DFT results

## Ba2Tl2Se3 (#166)
HSE results
calculated energy band gap: 2.27 eV

## HgCs3Cl5 (#140)
HSE results
calculated energy band gap: 4.05 eV